Computed values

rVV10 predicts that SrTlFCl₂ (P2₁/m, #11) (remark: without LO-TO splitting) has an ω_max(Γ) of 334 cm^-1.
r2SCAN gives NaK₃Cs₂H₄F₂ (C2, #5) ((001) biaxial strain, ε_∥ = +1.5%, ε_⊥ = 0) (remark: without LO-TO splitting) an ω_max(Γ) of 866 cm^-1.
PET-MAD-S 1.6 (machine-learned potential) gives InAg₂Ca (Fm3̄m, #225) (pressurized to 3 GPa) (remark: without LO-TO splitting) an ω_max(Γ) of 214 cm^-1.
PBEsol predicts that Al₃CuP₂S₂ (P4̄m2, #115) (remark: without LO-TO splitting) has an ω_max(Γ) of 477 cm^-1.